- monoclinic C$_2$GeSi$_8$Sn (space group Cm): HSE12s near-Fermi-level density of states (DOS, window half-width ≈ 0.4 eV) 0.115 states/eV per atom, ΔH$_{mix}$ relative to GeSi$_4$C (P3m1) and SnSi$_4$C (P3m1) 9.210 meV atom⁻¹